Calculated properties

When Rb4I3BrF4 (Amm2) is calculated with r2SCAN-L (remark: doubtful: it includes the strain energy of another functional's geometry), the energy of mixing ΔE_mix (reference states: RbIF and RbBrF, both in space group I4/mmm) is -3.631 meV per atom.